Computed values

r²SCAN gives Zr<sub>3</sub>Ge<sub>2</sub>SiN<sub>8</sub> in No. 44 a unit cell dimension a of 5.897 angstrom, a b of 6.218 angstrom and a cell parameter along the c axis of 9.123 angstrom.

r2SCAN0 predicts that CdHg3BeSTe4 in Pm has a computed band gap of 0.99 eV.

r²SCAN gives NaAg<sub>2</sub>InCl<sub>6</sub> (sodium silver indium chloride) in No. 146 a unit cell dimension a of 6.809 angstrom and a cell parameter along the c axis of 18.15 angstrom.

HISS+SOC gives the (110) face of HfTiMoNi intermetallic in No. 99 (4.5 Å slab) (remark: doubtful: it includes the strain energy of another functional's geometry) a surface energy per unit area of 2.21 J/m2.

r²SCAN predicts that BaCF in No. 12 has a formation energy from the elements of -2.17 eV/atom.

OFR2 gives Rh<sub>3</sub>CoNi<sub>3</sub>Al<sub>7</sub> intermetallic in No. 1 a mean density of states in a window of roughly ±0.4 eV centred on E<sub>F</sub> of 0.508 states/eV per atom.

HSE06 gives ordered Cd<sub>0.5</sub>Zn<sub>0.5</sub>Se<sub>0.5</sub>Te<sub>0.5</sub> in No. 160 a computed widest gap in the density of states around E<sub>F</sub> of 0.801 eV and a computed electronic gap between occupied and empty levels of 0.801 eV.

HSE06+D3 predicts that a sheet of Bi2STeI2 in Pm (2 layers) has a computed band gap of 1.62 eV.

HSEsol gives ordered Mg<sub>0.5</sub>Zn<sub>0.5</sub>S<sub>0.5</sub>Se<sub>0.5</sub> in No. 6 a volume of 22.3 Å³/atom.

HSE06 predicts that the neutral Vac<sub>Se</sub> defect (next to 6 In) in In<sub>5</sub>GaTe<sub>4</sub>Se<sub>2</sub> in No. 156 (36-atom supercell) has a mean density of states in a window of roughly ±0.4 eV centred on E<sub>F</sub> of 0.272 states/eV per atom.

r2SCAN+rVV10 gives TiSnPtSe<sub>6</sub> (titanium tin platinum selenide) in No. 149 (remark: doubtful: the cell and its end members may not have kept one structure) an enthalpy of mixing ΔH<sub>mix</sub> from the P-31m end members Sn<sub>2</sub>PtSe<sub>6</sub> and Ti<sub>2</sub>PtSe<sub>6</sub> of 54.18 meV per atom.

HSE06 gives LaNiSi2 in R-3m a mean density of states in a window of roughly ±0.2 eV centred on E<sub>F</sub> of 0.310 states/eV per atom and a ⟨v<sub>F</sub>⟩ of 6.754 10⁵ m/s.

HSE06 gives the (110) face of Ba<sub>2</sub>SrMg intermetallic in No. 123 (9.2 Å slab) a computed band gap of 0.00 eV.

PBEsol gives a substitutional C impurity at the Zn site in stannite-type Cu₂GeS₄Zn (1 in 5) an energy of substitution of 5.76 eV.

TASK predicts that the Sn<sub>As</sub> defect in NaH<sub>4</sub>AsO<sub>5</sub> in No. 11 (site fraction 1/4) has a computed widest gap in the density of states around E<sub>F</sub> of 3.998 eV and a computed electronic gap between occupied and empty levels of 1.505 eV.

r²SCAN gives a (001) film of LaCoGe<sub>2</sub> (lanthanum cobalt germanide) (approx. thickness 8 Å, Ni instead of the outermost Co) a WF of 3.87 eV.